According to r2SCAN+rVV10, SnO (space group Cmce) has a CBM effective mass of 0.31 m_e.
At the r2SCAN level, Ge1 Nb1 O8 Sc1 Si1 (space group I-4m2) shows a CBM effective mass of 2.49 m_e.
According to mBJ, B1 Cd2 F2 O3 Rb1 (space group R32) has a CBM effective mass of 0.77 m_e.
According to PBE+D3(BJ), SbAsF6 (space group Pm) (+3.6% shear strain between [100] and [010]) has a CBM effective mass of 1.60 m_e.
At the LDA level, a sheet of HfSeTe (remark: doubtful: the gap is so narrow that the bands may be inverted) shows a CBM effective mass of 0.35 m_e.
According to PBE, GaAlN2 (space group Pmn21) (-1.2% uniaxial strain along [100]) has a CBM effective mass of 0.25 m_e.
At the PBEsol level, rhombohedral Ba2BiTaO6 (+2% [0001] uniaxial strain, lateral dimensions fixed) shows a CBM effective mass of 0.48 m_e.
According to BLYP+D3, cadmium magnesium chloride (CdMgCl4) (space group C2/m) has a CBM effective mass of 0.47 m_e.
According to PBE, magnesium tin oxide (MgSn5O6) (space group Cm) (+0.8% [010] uniaxial strain) (remark: doubtful) has a CBM effective mass of 0.45 m_e.
At the PBEsol level, Pb2 S1 Se1 (space group P3m1) shows a CBM effective mass of 0.28 m_e.
At the r2SCAN+D3(BJ) level, AsI3 (space group R-3) (at 1 GPa) (remark: doubtful) shows a CBM effective mass of 0.50 m_e.
At the PBEsol level, lanthanum lutetium aluminum oxide (LaLuAl2O6) (space group R32) shows a CBM effective mass of 1.74 m_e.
According to r2SCAN, zirconium titanium oxide (ZrTiO4) (space group P-4m2) (under 5 GPa) (remark: doubtful) has a CBM effective mass of 1.12 m_e.
According to PBE+D3(BJ), F8 Nb1 Sb1 (space group Cmmm) (remark: doubtful) has a CBM effective mass of 2.70 m_e.
According to PBE, scandium indium oxide (ScInO3) (space group R3c) (remark: doubtful) has a CBM effective mass of 0.40 m_e.
At the revPBE+D3(BJ) level, wurtzite AlN (space group P63mc) (-0.5% biaxial strain in the (10-10) plane) shows a CBM effective mass of 0.33 m_e.